First-principles data

crystal; case; theory; remark; result
gas-phase reaction Ru(C2H5)Cp(CO)2 + SiH(NH2)3 → RuH(C2H5)(CO)2 + Si(NH2)3(cyclo[CHCHCHCHCH]); "second reactant: a molecular model of a hydride on nitride; surface modeled: silicon nitride"; ωB97M-V//ωB97X-D3(BJ) (ωB97X-V for some structures); not checked against measurements; "ΔH_rxn at 298 K 164.0 kJ mol⁻¹; reaction Gibbs energy Δ_rG at 100 °C and 1 bar 153.5 kJ mol⁻¹; reaction Gibbs energy Δ_rG at 200 °C and 1 bar 150.7 kJ mol⁻¹; reaction Gibbs energy Δ_rG at 300 °C and 1 bar 147.7 kJ mol⁻¹; reaction Gibbs energy Δ_rG at 400 °C and 1 bar 144.8 kJ mol⁻¹"
gas-phase reaction Si(CH3)3(N(CH3)2) → Si(CH3)3(N(CH2)(CH3)) + H; -; RPBE//PBE0-D3(BJ); not checked against measurements; enthalpy of reaction at 298 K 349.0 kJ mol⁻¹
the gas-phase protolysis Ir(EtCp)(chd) + HI → Ir(chd)I + EtCpH; EtCpH: 1-ethylcyclopentadiene, chd: 1,3-cyclohexadiene; PW6B95-D3(BJ)//ωB97X-D3(BJ); the same calculation in ωB97M-V missed its lab check on transition metals' reaction enthalpies; ΔH_rxn at 298 K 80.0 kJ mol⁻¹
gas-phase reaction Zn(C2H5)Br → ZnHBr + C2H4; -; rev-vdW-DF2//PBE0-D3(BJ); not checked against measurements; enthalpy of reaction at 298 K 103.1 kJ mol⁻¹
formation of Ta(SiCl2F)F4 from TaF5 and SiCl2 via gas-phase insertion; -; CCSD(T)//ωB97X-D3(BJ); the same calculation in ωB97M-V missed its lab check on transition metals' reaction enthalpies; ΔH_rxn at 298 K -98.6 kJ mol⁻¹
gas-phase formation of Ti(SiCl3)Cl3 and HCl from TiCl4 and SiHCl3 by silylation; -; PBE0-D3(BJ)//ωB97X-D3(BJ); not checked against measurements; ΔH_rxn at 298 K 146.9 kJ mol⁻¹
gas-phase reaction HfCpCl3 + SiH(NH2)3 → HfHCl3 + Si(NH2)3(cyclo[CHCHCHCHCH]); "second reactant: a molecular model of a hydride on nitride; surface modeled: silicon nitride"; PBE0-D3(BJ)//ωB97X-D3(BJ); not checked against measurements; ΔH_rxn at 298 K 188.5 kJ mol⁻¹
gas-phase reaction NiF2 + H2 → NiHF + HF; -; CCSD(T)//PBE0-D3(BJ); "not checked against measurements; the program warned about an electronic state; a large T1 diagnostic"; enthalpy of reaction at 298 K 71.6 kJ mol⁻¹
gas-phase reaction SiMe3(NHtBu) → SiMe3(NH2) + Me2C=CH2; -; CCSD(T)//PBE0-D3(BJ); not checked against measurements; enthalpy of reaction at 298 K 59.7 kJ mol⁻¹
gas-phase reaction Te(OEt)2 + NH3 → Te(NH2)(OEt) + EtOH; -; ωB97M(2)//PBE0-D3(BJ); not checked against measurements; enthalpy of reaction at 298 K 11.6 kJ mol⁻¹
reaction of SiCl4 with CH3OH to form SiCl3OCH3 and HCl in the gas phase; -; PW6B95-D3(BJ)//ωB97X-D3(BJ); -; ΔH_rxn at 298 K -27.7 kJ mol⁻¹
the gas-phase reaction Al(iPr-amd)I2 → Al(CH3)I2 + CH3CH(CH3)NC(CH3)NCHCH3; iPr-amd: N,N'-diisopropylacetamidinate; ωB97M(2)//PBE0-D3(BJ); not checked against measurements; enthalpy of reaction at 298 K 290.2 kJ mol⁻¹
gas-phase reaction CH3C(CH3)O → CH3C(CH2)O + H; -; CCSD(T)//PBE0-D3(BJ); not checked against measurements; enthalpy of reaction at 298 K 402.6 kJ mol⁻¹
gas-phase reaction WOBr2 → WOBr + Br; -; RPBE//PBE0-D3(BJ); "not checked against measurements; a ground state's spin is unsure"; enthalpy of reaction at 298 K 367.7 kJ mol⁻¹
gas-phase reaction Sn(OMe)4 + H2O → Sn(OH)(OMe)3 + MeOH; -; r²SCAN-D4//PBE0-D3(BJ); not checked against measurements; enthalpy of reaction at 298 K -2.0 kJ mol⁻¹
bimolecular gas-phase addition step HCHO + MoO2I2 → Mo(HCOO)(OH)I2; -; r²SCAN-D4//ωB97X-D3(BJ); not checked against measurements; ΔH_rxn at 298 K -24.4 kJ mol⁻¹
gas-phase reaction CoCp(chd) + H2 → CoH(chd) + CpH; chd: 1,3-cyclohexadiene; ωB97M-V//PBE0-D3(BJ); "not checked against measurements; unsure, as CCSD(T) disagrees"; "enthalpy of reaction at 298 K 183.2 kJ mol⁻¹; Gibbs free energy change of the reaction at 298 K and 1 bar 158 kJ mol⁻¹; Gibbs free energy change of the reaction at 500 K and 1 bar 141 kJ mol⁻¹; Gibbs free energy change of the reaction at 700 K and 1 bar 125 kJ mol⁻¹"
bimolecular gas-phase addition step H2O + WO2Cl2 → WO(OH)2Cl2; -; CCSD(T)//ωB97X-D3(BJ); not checked against measurements; ΔH_rxn at 298 K -26.0 kJ mol⁻¹
the gas-phase reaction SiCl3N(C(CH3)(NCH(CH3)2))(CH(CH3)2) → CH3CH(CH3)NC(CH3)NC(CH3)CH3 + SiHCl3; -; PBE0-D3(BJ); not checked against measurements; "enthalpy of reaction at 298 K 177.1 kJ mol⁻¹; reaction entropy change, ΔS_r, at 298 K and 1 bar 210 J/(mol K)"
gas-phase reaction cyclo[C(CH3)CH2CH2CH2CH2CH] → cyclo[C(CH3)CHCH2CH2CHCH] + H2; -; optB88-vdW//PBE0-D3(BJ); not checked against measurements; enthalpy of reaction at 298 K 97.6 kJ mol⁻¹
gas-phase reaction Ta(OEt)5 + H2 → TaH(OEt)4 + EtOH; -; PBE0-D3(BJ); not checked against measurements; "enthalpy of reaction at 298 K 114.8 kJ mol⁻¹; ΔS(298 K, 1 bar) for the reaction 60 J/(mol K)"
gas-phase reaction Ir(MeCp)(CO)2 + H2 → IrH(CO)2 + MeCpH; -; ωB97M-V//PBE0-D3(BJ); not checked against measurements; "enthalpy of reaction at 298 K 210.8 kJ mol⁻¹; Gibbs free energy change of the reaction at 298 K and 1 bar 190 kJ mol⁻¹; Gibbs free energy change of the reaction at 500 K and 1 bar 175 kJ mol⁻¹; Gibbs free energy change of the reaction at 700 K and 1 bar 161 kJ mol⁻¹"
the gas-phase reaction Co(acac)(cod) + NH3 → Co(NH2)(cod) + Hacac; acac: acetylacetonato, cod: 1,5-cyclooctadiene; PBE0-D3(BJ); "not checked against measurements; a ground state's spin is unsure"; "enthalpy of reaction at 298 K 135.5 kJ mol⁻¹; ΔS(298 K, 1 bar) for the reaction 49 J/(mol K)"
gas-phase reaction YBr3 + H2O → YBr2(OH) + HBr; -; PBE0-D3(BJ); not checked against measurements; "enthalpy of reaction at 298 K 42.4 kJ mol⁻¹; ΔS(298 K, 1 bar) for the reaction 11 J/(mol K)"